First-principles data

## AgSbTeO<sub>6</sub> in P-31c
r²SCAN + spin-orbit coupling results
remark: The undoped crystal's own electrons and holes change the coefficient by 10 μV/K or more up to 10¹⁸ per cm³ at 600 K and up to 10²⁰ at 900 K, and the second set's often at heavier doping and lower temperature too. Those values, of which some even have their sign reversed, hang on the gap, and on giving electrons and holes the same relaxation time. r2SCAN usually makes a gap too narrow. HSE06 gives these bands a gap of 1.85 eV
σ<sub>a</sub>/τ (undoped, 600 K): 0.030 ×10¹⁸ per Ω m s
σ<sub>a</sub>/τ (undoped, 900 K): 0.41 ×10¹⁸ per Ω m s
relaxation-time-normalized electrical conductivity of the undoped crystal parallel to the c axis at 600 K: 0.023 ×10¹⁸ per Ω m s
relaxation-time-normalized electrical conductivity of the undoped crystal parallel to the c axis at 900 K: 0.30 ×10¹⁸ per Ω m s

## NbTlOBr<sub>4</sub> in C2
HSE06 + spin-orbit coupling results
intrinsic conductivity per unit relaxation time (σ/τ) at T = 900 K: 0.00020 ×10¹⁸ per Ω m s

## Mg2TiTa2N6 in C2/m
r²SCAN + spin-orbit coupling results
remark: The undoped crystal's own electrons and holes change the coefficient by 10 μV/K or more up to 10¹⁸ per cm³ at 900 K, and the second set's often at heavier doping and lower temperature too. Those values hang on the gap, and on giving electrons and holes the same relaxation time. r2SCAN usually makes a gap too narrow. HSE06 gives these bands a gap of 1.65 eV
intrinsic conductivity per unit relaxation time (σ/τ) at T = 600 K: 0.00024 ×10¹⁸ per Ω m s
intrinsic conductivity per unit relaxation time (σ/τ) at T = 900 K: 0.016 ×10¹⁸ per Ω m s

## BiAg<sub>5</sub>Se<sub>4</sub> in Immm
r²SCAN + spin-orbit coupling results
remark: The undoped crystal's own electrons and holes change the coefficient by 10 μV/K or more up to 10¹⁹ per cm³ at 300 K, up to 10²⁰ at 600 K and up to 10²⁰ at 900 K, and the second set's often at heavier doping and lower temperature too. Those values, of which some even have their sign reversed, hang on the gap, and on giving electrons and holes the same relaxation time. r2SCAN usually makes a gap too narrow. HSE06 gives these bands a gap of 0.43 eV
relaxation-time-normalized electrical conductivity of the undoped crystal parallel to the c axis at room temperature: 0.019 ×10¹⁸ per Ω m s
relaxation-time-normalized electrical conductivity of the undoped crystal parallel to the c axis at 600 K: 0.18 ×10¹⁸ per Ω m s
relaxation-time-normalized electrical conductivity of the undoped crystal parallel to the c axis at 900 K: 0.74 ×10¹⁸ per Ω m s

## BaAg2SiSe4 in I222
HSE06 + spin-orbit coupling results
intrinsic conductivity per unit relaxation time (σ/τ) at T = 600 K: 1.5e-05 ×10¹⁸ per Ω m s
intrinsic conductivity per unit relaxation time (σ/τ) at T = 900 K: 0.0015 ×10¹⁸ per Ω m s

## Sr<sub>2</sub>GeTe<sub>2</sub>S<sub>2</sub> in P2<sub>1</sub>/m
r²SCAN + spin-orbit coupling results
remark: The undoped crystal's own electrons and holes change the coefficient by 10 μV/K or more up to 10¹⁸ per cm³ at 600 K and up to 10¹⁹ at 900 K, and the second set's often at heavier doping and lower temperature too. Those values hang on the gap, and on giving electrons and holes the same relaxation time. r2SCAN usually makes a gap too narrow. HSE06 gives these bands a gap of 0.99 eV
undoped electrical conductivity over relaxation time along the third principal axis at room temperature: 3.9e-06 ×10¹⁸ per Ω m s
undoped electrical conductivity over relaxation time along the third principal axis at 600 K: 0.0040 ×10¹⁸ per Ω m s
undoped electrical conductivity over relaxation time along the third principal axis at 900 K: 0.049 ×10¹⁸ per Ω m s

## NiBaC<sub>2</sub> in Amm2
HSE06 + spin-orbit coupling results
intrinsic conductivity per unit relaxation time (σ/τ) at T = 600 K: 0.0051 ×10¹⁸ per Ω m s
intrinsic conductivity per unit relaxation time (σ/τ) at T = 900 K: 0.12 ×10¹⁸ per Ω m s

## AuBaSe<sub>3</sub> in P2<sub>1</sub>/m
HSE06 + spin-orbit coupling results
undoped electrical conductivity over relaxation time along the best-conducting direction at room temperature: 680 ×10¹⁸ per Ω m s
undoped electrical conductivity over relaxation time along the best-conducting direction at 600 K: 680 ×10¹⁸ per Ω m s
undoped electrical conductivity over relaxation time along the best-conducting direction at 900 K: 680 ×10¹⁸ per Ω m s
undoped σ/τ along the second-best conducting axis at room temperature: 1.3 ×10¹⁸ per Ω m s
undoped σ/τ along the second-best conducting axis at 600 K: 1.3 ×10¹⁸ per Ω m s
undoped σ/τ along the second-best conducting axis at 900 K: 1.4 ×10¹⁸ per Ω m s